DFT results

Q: What does transition-state theory on optB88-vdW//r2SCAN+rVV10 (no better than guessing on published processes) give for the initial uptake of HfCl4 after the inhibitor trimethoxy(propyl)silane (100 Pa; a full layer wherever it stays) on bare Cu(111) versus hydroxylated monoclinic ZrO$_{2}$($\bar{1}$11), with 4.5 bridging OH per nm² (precursor supplied at 10 Pa) (remark: r2SCAN+rVV10 missed its lab check on sticking probabilities; first steps on ideal surfaces, not a film's selectivity; the limits are for a further step that takes 1 s or no time; this approach missed its lab check on selectivity; uptake on ZrO2 may be too low)?
A: The lower bound on log10 of the ratio of uptake rates, Cu(111) to ZrO$_{2}$, at 150 °C is 5.5, the lower bound on log10 of the ratio of uptake rates, Cu(111) to ZrO$_{2}$, at 250 °C is 2.4, the lower bound on log10 of the ratio of uptake rates, Cu(111) to ZrO$_{2}$, at 350 °C is 0.3, the maximum log10 ratio of uptake rates, Cu(111) over ZrO$_{2}$, at 150 °C (upper bound) is 13.6, the maximum log10 ratio of uptake rates, Cu(111) over ZrO$_{2}$, at 250 °C (upper bound) is 12.0 and the maximum log10 ratio of uptake rates, Cu(111) over ZrO$_{2}$, at 350 °C (upper bound) is 10.9.